Calculated properties

crystal; space group; system; functional; remark; result
GaB3N3P; P3m1; -; GFN1-xTB (tight binding); "doubtful: it relaxed to a cell whose proportions differ from the given one's by over 8%; without LO-TO splitting"; highest optical phonon frequency at Γ 799 cm^-1
TiSiC2; P3m1, no. 156; -1% uniaxial deformation along [0001]; DFT (PBEsol); -; "strain energy 0.414 meV per atom; tension-positive uniaxial stress -1.077 GPa"